Calculated properties

cubic Mg2Si (magnesium silicide) (No. 225)
functional: r²SCAN0
remark: of the electrons alone, at long wavelengths
optical index n: 3.40
optical anisotropy Δn: 0.000
measured: refractive index 3.65